Calculated properties

| formula | system | method | remark | ¹¹⁵In hyperfine tensor average (A_xx + A_yy + A_zz)/3 [MHz] | A_min(¹¹⁵In) (hyperfine principal value of smallest magnitude) [MHz] | intermediate-magnitude principal value of the ¹¹⁵In hyperfine tensor [MHz] | principal value of A(¹¹⁵In) with the largest magnitude [MHz] |
|---|---|---|---|---|---|---|---|
| amorphous InGaZnO₄ quenched at 270 K/ps | In atom (neighbours O at 2.09, 2.15, 2.17 and 2.19 Å; nearest metal Zn at 2.97 Å; 2.38 Å from the defect) at an O vacancy holding one H (charge 0; as H on metal; the missing O was bonded to 1 In, 1 Ga and 2 Zn; nearest metals Ga at 1.8 Å, Zn at 1.9 Å, Zn at 2.2 Å, In at 2.4 Å and Zn at 3.4 Å) | LAK on r2SCAN geometries | not checked against measurements; a learned potential made the glass; it may ionize in a larger cell; the isotropic part lacks core polarization; this form is never the stable one in HSE06 | 1328 | 1283 | 1286 | 1414 |